Computed values

PBEsol+DMFT predicts that neutral hydrogen in an interstitial position in CoNiCr4S8 (I-4m2) (28 atoms/cell) has a maximum PM-phase persistent d-shell moment of 2.796 μ_B and a largest instantaneous d-shell magnetic moment of 3.114 μ_B.
PBEsol+DMFT gives Na8Mo2N4SO3 (P1) a maximum PM-phase persistent d-shell moment of 0.083 μ_B and a largest instantaneous d-shell magnetic moment of 1.669 μ_B.
PBEsol+DMFT gives Fe2RhAu (P4/mmm) a maximum PM-phase persistent d-shell moment of 2.678 μ_B and a largest instantaneous d-shell magnetic moment of 2.863 μ_B.
PBEsol+DMFT gives a neutral V vacancy in Ti2VCN2 (I4/mmm) (30-atom cell) a maximum PM-phase persistent d-shell moment of 0.130 μ_B and a largest instantaneous d-shell magnetic moment of 1.748 μ_B.
PBEsol+DMFT gives Ta3Nb2Fe (Cmmm) a maximum PM-phase persistent d-shell moment of 0.421 μ_B and a largest instantaneous d-shell magnetic moment of 1.866 μ_B.
PBEsol+DMFT predicts that a neutral germanium-on-hafnium antisite (site 2 of 2) in Hf2TiGeO8 (P2) (36 atoms/cell) has a maximum PM-phase persistent d-shell moment of 0.036 μ_B and a largest instantaneous d-shell magnetic moment of 1.154 μ_B.
PBEsol+DMFT gives B substituting for N (site 2 of 2) in Ti4AlN3 (P63/mmc) (16.7% B) a maximum PM-phase persistent d-shell moment of 0.105 μ_B and a largest instantaneous d-shell magnetic moment of 1.553 μ_B.
PBEsol+DMFT predicts that VSiGe (P3112) has a maximum PM-phase persistent d-shell moment of 0.260 μ_B, a largest instantaneous d-shell magnetic moment of 1.865 μ_B and an effective mass enhancement of 1.256.
PBEsol+DMFT predicts that a 2D sheet of FeNb2S6 (C2/m) (number of layers: 1) has a maximum PM-phase persistent d-shell moment of 2.137 μ_B and a largest instantaneous d-shell magnetic moment of 2.425 μ_B.
PBEsol+DMFT gives tin substituting for ruthenium in Ti4RuAlN2 (P-6m2) (1/4 substitution) a maximum PM-phase persistent d-shell moment of 0.099 μ_B and a largest instantaneous d-shell magnetic moment of 1.557 μ_B.
PBEsol+DMFT predicts that the (100) surface of Ag2CuInSe4 (I-42m) (7.1 Å film) has a maximum PM-phase persistent d-shell moment of 0.032 μ_B, a largest instantaneous d-shell magnetic moment of 0.449 μ_B and an effective mass enhancement of 1.006.
PBEsol+DMFT gives CaYNi2As2 (P-3m1) a maximum PM-phase persistent d-shell moment of 0.069 μ_B and a largest instantaneous d-shell magnetic moment of 0.944 μ_B.
PBEsol+DMFT gives MnFe6Co (I4/mmm) a maximum PM-phase persistent d-shell moment of 2.828 μ_B and a largest instantaneous d-shell magnetic moment of 3.228 μ_B.
PBEsol+DMFT predicts that Sc3NbO (R-3m) has a maximum PM-phase persistent d-shell moment of 0.423 μ_B and a largest instantaneous d-shell magnetic moment of 1.877 μ_B.
PBEsol+DMFT gives Ru2RhCoAl4 (R3m) a maximum PM-phase persistent d-shell moment of 0.139 μ_B and a largest instantaneous d-shell magnetic moment of 1.358 μ_B.
PBEsol+DMFT gives Mg2NiAg (P4/mmm) a maximum PM-phase persistent d-shell moment of 0.086 μ_B, a largest instantaneous d-shell magnetic moment of 0.862 μ_B and an effective mass enhancement of 1.184.
PBEsol+DMFT gives carbon substituting for nitrogen in CoNi2AuN (P2/m) (1/6 substitution) a maximum PM-phase persistent d-shell moment of 1.140 μ_B and a largest instantaneous d-shell magnetic moment of 1.669 μ_B.
PBEsol+DMFT gives the (110) surface of MnAu2Sn6 (Immm) (11.1 Å film) a maximum PM-phase persistent d-shell moment of 3.536 μ_B and a largest instantaneous d-shell magnetic moment of 3.668 μ_B.
PBEsol+DMFT gives Al substituting for Co (site 2 of 4) in Co3Cu (P-6m2) (16.7% Al) a maximum PM-phase persistent d-shell moment of 1.017 μ_B and a largest instantaneous d-shell magnetic moment of 1.644 μ_B.
PBEsol+DMFT gives a neutral Li interstitial in ScIn2CrS6 (R3) (40-atom cell) a maximum PM-phase persistent d-shell moment of 3.311 μ_B and a largest instantaneous d-shell magnetic moment of 3.493 μ_B.
PBEsol+DMFT gives the (001) surface of Ca3CrN3 (Cmcm) (12.5 Å film) a maximum PM-phase persistent d-shell moment of 1.642 μ_B and a largest instantaneous d-shell magnetic moment of 2.241 μ_B.
PBEsol+DMFT gives germanium substituting for copper in CuAl2O4 (Fddd) (1/4 substitution) a maximum PM-phase persistent d-shell moment of 0.002 μ_B and a largest instantaneous d-shell magnetic moment of 0.144 μ_B.
PBEsol+DMFT predicts that MgTi2Nb (P4/mmm) has a maximum PM-phase persistent d-shell moment of 0.237 μ_B and a largest instantaneous d-shell magnetic moment of 1.763 μ_B.
PBEsol+DMFT predicts that TiAuAl (I4mm) has a maximum PM-phase persistent d-shell moment of 0.217 μ_B, a largest instantaneous d-shell magnetic moment of 1.663 μ_B and an effective mass enhancement of 1.218.
PBEsol+DMFT predicts that Ba4GaFeSe2 (Pm) has a maximum PM-phase persistent d-shell moment of 2.388 μ_B and a largest instantaneous d-shell magnetic moment of 2.574 μ_B.
PBEsol+DMFT gives the CoSe2(100) surface (C2/m) (8.8 Å thick) a maximum PM-phase persistent d-shell moment of 0.437 μ_B, a largest instantaneous d-shell magnetic moment of 1.440 μ_B and an effective mass enhancement of 1.735.
PBEsol+DMFT predicts that manganese substituting for magnesium (next to 5 Au, 3 In and 6 Mg) in Mg4Au3In (R-3m) (6.25% Mn substitution) has a maximum PM-phase persistent d-shell moment of 3.595 μ_B and a largest instantaneous d-shell magnetic moment of 3.708 μ_B.
PBEsol+DMFT predicts that cobalt substituting for nickel in Ru3NiAl4 (Pmmm) (25% Co substitution) has a maximum PM-phase persistent d-shell moment of 0.339 μ_B and a largest instantaneous d-shell magnetic moment of 1.376 μ_B.
PBEsol+DMFT gives Cs2NbCl4Br2 (I4/mmm) a maximum PM-phase persistent d-shell moment of 0.924 μ_B and a largest instantaneous d-shell magnetic moment of 1.610 μ_B.
PBEsol+DMFT gives the CaCo2Si2(100) surface (I4/mmm) (7.7 Å thick) a maximum PM-phase persistent d-shell moment of 0.300 μ_B, a largest instantaneous d-shell magnetic moment of 1.359 μ_B and an effective mass enhancement of 1.396.
PBEsol+DMFT predicts that yttrium substituting for bismuth in rhombohedral BiFeO3 (R3c) (1/8 substitution) has a maximum PM-phase persistent d-shell moment of 4.685 μ_B and a largest instantaneous d-shell magnetic moment of 4.714 μ_B.
PBEsol+DMFT predicts that the (100) surface of SrRhNiGa2 (I-4m2) (8.2 Å film) has a maximum PM-phase persistent d-shell moment of 0.060 μ_B, a largest instantaneous d-shell magnetic moment of 1.132 μ_B and an effective mass enhancement of 1.116.